DFT results

Ba$_{2}$SnBi$_{2}$ [Immm] by r2SCAN+rVV10 -> width of the spectral range with hyperbolic behavior 0.00 eV, chroma 2, L* 76, a* 1, b* color value (+ yellow, − blue) -1, lowest of the three principal plasma energies 1.74 eV
Cr3Si-type Mo$_{3}$Pt by r2SCAN meta-GGA -> width of the spectral range with hyperbolic behavior 0.00 eV, chroma 2, L* 87, a* -1, b* color value (+ yellow, − blue) 2, lowest of the three principal plasma energies 4.79 eV
CaHgIn$_{6}$ [Fm$\bar{3}$m] by r2SCAN meta-GGA -> width of the spectral range with hyperbolic behavior 0.00 eV, chroma 3, L* 94, a* -1, b* color value (+ yellow, − blue) 3, lowest of the three principal plasma energies 7.08 eV
YCoC [P4$_{2}$/mmc] by r2SCAN meta-GGA -> width of the spectral range with hyperbolic behavior 0.00 eV, chroma 3, L* 74, a* 2, b* color value (+ yellow, − blue) 3, α$_{sol}$ (flat surface) 53 %
Y$_{3}$In [Pm$\bar{3}$m] by r2SCAN meta-GGA -> width of the spectral range with hyperbolic behavior 0.00 eV, chroma 14, L* 78, a* 3, b* color value (+ yellow, − blue) 14, lowest of the three principal plasma energies 2.73 eV
CaMg$_{2}$ [Fd$\bar{3}$m] by r2SCAN meta-GGA -> width of the spectral range with hyperbolic behavior 0.00 eV, chroma 19, L* 92, a* -3, b* color value (+ yellow, − blue) 19, lowest of the three principal plasma energies 5.26 eV
PdCd2 [Pnma] by r2SCAN meta-GGA -> width of the spectral range with hyperbolic behavior 0.00 eV, chroma 20, L* 87, a* 1, b* color value (+ yellow, − blue) 20, lowest of the three principal plasma energies 5.27 eV
NbSe$_{3}$ (niobium triselenide) [P2$_{1}$/m] by r2SCAN meta-GGA -> width of the spectral range with hyperbolic behavior 0.73 eV, chroma 10, L* 64, a* 10, b* color value (+ yellow, − blue) -3, lowest of the three principal plasma energies 1.40 eV
Ba$_{4}$PtHg$_{3}$ [Im$\bar{3}$m] by r2SCAN+rVV10 -> width of the spectral range with hyperbolic behavior 0.00 eV, chroma 9, L* 71, a* -7, b* color value (+ yellow, − blue) -6, lowest of the three principal plasma energies 4.64 eV
Y3Au2 [P4/mbm] by r2SCAN meta-GGA -> width of the spectral range with hyperbolic behavior 0.00 eV, L* 83, lowest of the three principal plasma energies 1.94 eV
Ca2CoGa4Ge2 [I4/mmm] by r2SCAN meta-GGA -> width of the spectral range with hyperbolic behavior 0.00 eV, chroma 5, L* 76, a* 2, b* color value (+ yellow, − blue) 5, lowest of the three principal plasma energies 1.45 eV
MgPd$_{2}$Al [Fm$\bar{3}$m] by r2SCAN meta-GGA -> width of the spectral range with hyperbolic behavior 0.00 eV, chroma 31, L* 83, a* 4, b* color value (+ yellow, − blue) 30, lowest of the three principal plasma energies 8.26 eV
BaTe$_{6}$ [P4/mmm] by r2SCAN+rVV10 -> width of the spectral range with hyperbolic behavior 1.41 eV, chroma 1, L* 85, a* -1, b* color value (+ yellow, − blue) -1, lowest of the three principal plasma energies 0.38 eV
HfMoP [I4/mmm] by r2SCAN meta-GGA -> width of the spectral range with hyperbolic behavior 0.00 eV, chroma 5, L* 77, a* -3, b* color value (+ yellow, − blue) -4, lowest of the three principal plasma energies 4.79 eV
SnTaSe$_{2}$ [P$\bar{6}$m2] by r2SCAN+rVV10 -> width of the spectral range with hyperbolic behavior 0.22 eV, chroma 10, L* 71, a* 6, b* color value (+ yellow, − blue) 7, lowest of the three principal plasma energies 2.26 eV
Hf4CN3 [R-3m] by r2SCAN meta-GGA -> width of the spectral range with hyperbolic behavior 0.00 eV, chroma 45, L* 92, a* -7, b* color value (+ yellow, − blue) 44, lowest of the three principal plasma energies 6.24 eV
beta-NiZn [Pm$\bar{3}$m] by r2SCAN meta-GGA -> width of the spectral range with hyperbolic behavior 0.00 eV, chroma 14, L* 81, a* -3, b* color value (+ yellow, − blue) 13, lowest of the three principal plasma energies 6.43 eV
Hg$_{5}$O [P$\bar{3}$m1] by r2SCAN+rVV10 -> width of the spectral range with hyperbolic behavior 0.05 eV, chroma 5, L* 84, a* 3, b* color value (+ yellow, − blue) 4, lowest of the three principal plasma energies 3.81 eV
Zr$_{3}$Bi$_{2}$Sb [Cmcm] by r2SCAN+rVV10 -> width of the spectral range with hyperbolic behavior 0.00 eV, chroma 3, L* 76, a* 0.00, b* color value (+ yellow, − blue) 3, lowest of the three principal plasma energies 2.18 eV
CsCl-type thorium monotelluride by r2SCAN+rVV10 -> width of the spectral range with hyperbolic behavior 0.00 eV, chroma 14, L* 67, a* 2, b* color value (+ yellow, − blue) 14, lowest of the three principal plasma energies 4.38 eV
CsZr2Te6 [Immm] by r2SCAN+rVV10 -> width of the spectral range with hyperbolic behavior 1.12 eV, chroma 5, L* 63, a* 4, b* color value (+ yellow, − blue) -4, lowest of the three principal plasma energies 0.37 eV
Li$_{2}$InGa [F$\bar{4}$3m] by r2SCAN meta-GGA -> width of the spectral range with hyperbolic behavior 0.00 eV, chroma 4, L* 81, a* -1, b* color value (+ yellow, − blue) -4, lowest of the three principal plasma energies 2.73 eV
BiTaS2 [P-6m2] by r2SCAN+rVV10 -> width of the spectral range with hyperbolic behavior 0.56 eV, chroma 5, L* 70, a* 5, b* color value (+ yellow, − blue) 1, α$_{sol}$ (flat surface) 46 %
ZrPdGa [P$\bar{6}$2m] by r2SCAN meta-GGA -> width of the spectral range with hyperbolic behavior 0.30 eV, chroma 6, L* 80, a* -2, b* color value (+ yellow, − blue) 6, lowest of the three principal plasma energies 0.93 eV